Simulation summary

Q: What does GGA-PBE give for monoclinic Y₂ScBN₄ [Cm]?
A: The harmonic average of the effective mass of holes over crystal directions is 1.788 m_0.

Task: estimate the GGA-PBE result for cubic CsSnBr3 [Pm-3m].
Answer: volume per atom 41.3 Å³ per atom

Task: estimate the vdW-DF result for rhombohedral CsLuS₂ [R3̄m].
Answer: volume per atom 29.2 Å³ per atom

Q: What does GGA-PBEsol give for monoclinic LiCO₂ [P2₁/c]?
A: The electron band mass is 2.60 m_0.